Calculated properties

barium zinc fluoride (Cmc2_1) by r²SCAN (remark: of the electrons alone, at long wavelengths) -> linear birefringence 0.0316
beta-gallium(III) oxide by r²SCAN (remark: of the electrons alone, at long wavelengths) -> linear birefringence 0.0305
potassium trimolybdate (C2/c) by r²SCAN (remark: of the electrons alone, at long wavelengths) -> linear birefringence 0.0871